formula; space group; method; unit-cell edge length a [Å]
cubic VGaCa₂O₆; Fm3̄m, No. 225; PBE+U; 7.671